First-principles data

We ran DD-PBE0 on r2SCAN geometries on an extra In atom in amorphous Ta3N5 (mean over cells' lowest sites) (remark: not checked against measurements; a learned potential made the glass; charge or spin leaves the guest in some cells; a charge between them is left out, as it didn't stay on the guest) and found that its E(3+/1+) - E_VBM is 1.54 eV.
When an isolated 0.23 nm thick (100) slab of HfN [Fm-3m] (1 monolayer) is calculated with PBEsol on rescaled r2SCAN geometries (remark: not checked against measurements), the per-atom excess energy E_exc vs. bulk (0 K) is 1.307 eV atom⁻¹ and the effective surface energy γ_eff at 0 K (excess energy per nominal area) is 2.08 J m-2.